crystal & symmetry & system & functional & remark & result \\
\hline
TaCrB$_2$ & Pm, #6 & - & r²SCAN & - & density of states within about 0.4 eV of the Fermi level 0.475 states/eV per atom \\
Mo3B2 & P4/mbm & Ge substituting for Mo (6-fold site), 4.17% Ge & GGA-PBEsol & - & density of states within about 0.4 eV of the Fermi level 0.516 states/eV per atom \\
CoSeS & P2$_1$3, #198 & - & r²SCAN+rVV10 & - & density of states within about 0.4 eV of the Fermi level 0.752 states/eV per atom \\
Y$_8$GeAs$_3$Te$_4$ & R$\bar{3}$m, #166 & Se on the Te site (SeTe) (site 1 of 2), 1/8 substitution & DFT-LDA & - & density of states within about 0.4 eV of the Fermi level 0.334 states/eV per atom \\
HfTiMoSi$_6$ & P2, #3 & neutral Mo on the Hf site (MoHf), 36 atoms/cell & HSE12s & - & density of states within about 0.4 eV of the Fermi level 0.235 states/eV per atom \\
Y4Cu2ZnGa & R-3m & neutral Ga-on-Y antisite (next to 4 Cu, 1 Ga and 3 Zn), 32-atom cell & HSE & - & density of states within about 0.4 eV of the Fermi level 0.530 states/eV per atom \\
D019 MoCo$_3$ & - & Cu on the Mo site (CuMo), 16.7% Cu-doped & GGA-PBEsol & - & density of states within about 0.4 eV of the Fermi level 1.097 states/eV per atom; spin polarisation near the Fermi level -17.40 %; net spin moment of the cell 9.706 μB; largest spin moment on one atom 0.825 μB \\
Y$_3$PdCu$_2$ & P4/mmm, #123 & - & HSE & - & density of states within about 0.4 eV of the Fermi level 0.583 states/eV per atom \\
Sr2MgAu4Si3 & P-4m2 & - & r²SCAN & - & density of states within about 0.4 eV of the Fermi level 0.365 states/eV per atom \\
Ca$_2$Pt$_2$Sn & C2/m, #12 & Ge on the Sn site (GeSn), 1/6 substitution & HSE12s & - & density of states within about 0.4 eV of the Fermi level 0.348 states/eV per atom \\
Au$_4$In$_3$Sb & Cm, #8 & - & TM & - & density of states within about 0.4 eV of the Fermi level 0.342 states/eV per atom \\
Au4In3Sn3Sb2 & Cm & neutral Sn-on-In antisite (site 3 of 3), 36-atom cell & r²SCAN & - & density of states within about 0.4 eV of the Fermi level 0.380 states/eV per atom \\
Hf4ZrCN4 & I4mm & As substituting for N (site 1 of 4), 1 in 20 & r²SCAN+D3(BJ)-ATM & - & density of states within about 0.4 eV of the Fermi level 0.262 states/eV per atom \\
HfGe & Fm$\bar{3}$m, #225 & - & r²SCAN-L & - & density of states within about 0.4 eV of the Fermi level 0.241 states/eV per atom \\
Heusler TiCu$_2$Al & - & W on the Cu site (WCu), 1/16 substitution & AM05 & - & density of states within about 0.4 eV of the Fermi level 0.468 states/eV per atom \\
Pd$_5$BiSe & P4/mmm, #123 & - & r²SCAN & - & density of states within about 0.4 eV of the Fermi level 0.606 states/eV per atom \\
CaPt2AuO6 & C2/m & S substituting for O (3-fold site), 1 in 18 & HSE & - & density of states within about 0.4 eV of the Fermi level 0.173 states/eV per atom \\
In$_3$GaAs$_4$ & Pm$\bar{3}$m, #221 & - & GGA-PBEsol & - & density of states within about 0.4 eV of the Fermi level 0.506 states/eV per atom \\
Nb$_2$Se$_3$ & - & Sb on the Nb site (SbNb) (site 1 of 2) in a sheet, 1/14 substitution & HSE & doubtful: the average over energy may be far from the value at the Fermi level itself, and can even change the other way & density of states within about 0.4 eV of the Fermi level 0.194 states/eV per atom \\
La4Fe4Si5Ge3 & Cm & - & GGA-PBEsol & - & density of states within about 0.4 eV of the Fermi level 0.577 states/eV per atom; energy of mixing from LaFeSi2 and LaFeGe2 in the P21/m structure -13.24 meV/atom \\
PdPtGe & I$\bar{4}$m2, #119 & Co on the Pt site (CoPt), 25% Co-doped & GGA-PBEsol & - & density of states within about 0.4 eV of the Fermi level 0.373 states/eV per atom \\
ThIr$_2$Ge$_2$ & P4/nmm, #129 & neutral Ir-site vacancy (VIr) (5-fold site), 40 atoms/cell & GGA-PBEsol & - & density of states within about 0.4 eV of the Fermi level 0.507 states/eV per atom \\
Nb$_4$VC$_2$N$_3$ & P3m1, #156 & - & GGA-PBEsol & - & density of states within about 0.4 eV of the Fermi level 0.489 states/eV per atom \\
LiBa$_5$Nb$_4$O$_{15}$ & R$\bar{3}$m, #166 & - & TASK & - & density of states within about 0.4 eV of the Fermi level 0.152 states/eV per atom \\
Hf$_3$C$_2$Sb & P6$_3$/mmc, #194 & neutral Sb on the Hf site (SbHf) (3-fold site), 48 atoms/cell & TASK & - & density of states within about 0.4 eV of the Fermi level 0.301 states/eV per atom \\
L21 ZrNi$_2$In & - & Ti on the Zr site (TiZr), 1/8 substitution & r²SCAN & - & density of states within about 0.4 eV of the Fermi level 0.706 states/eV per atom \\
Zr$_2$PtPdCu$_2$In$_2$ & P$\bar{4}$m2, #115 & - & BLYP & - & density of states within about 0.4 eV of the Fermi level 0.424 states/eV per atom \\
Zr$_3$W$_2$ & Fmmm, #69 & - & SOGGA & - & density of states within about 0.4 eV of the Fermi level 1.402 states/eV per atom \\
HfFeRhIn & F$\bar{4}$3m, #216 & - & r²SCAN & - & density of states within about 0.4 eV of the Fermi level 0.342 states/eV per atom \\
V$_3$Mo & Fm$\bar{3}$m, #225 & - & DFT-LDA & - & density of states within about 0.4 eV of the Fermi level 1.400 states/eV per atom \\
Y$_4$C$_5$ & Pbam, #55 & B on the C site (BC) (site 1 of 3), 1/20 substitution & r²SCAN+rVV10 & doubtful: the cells may differ in a second way, such as a distortion that only some of them made, so their differences needn't come from the stated change & density of states within about 0.4 eV of the Fermi level 0.331 states/eV per atom \\
Hf$_3$Zr$_3$TiN$_7$ & I4mm, #107 & C on the N site (CN) (site 5 of 7), 14.3% C-doped & r²SCAN & - & density of states within about 0.4 eV of the Fermi level 0.321 states/eV per atom \\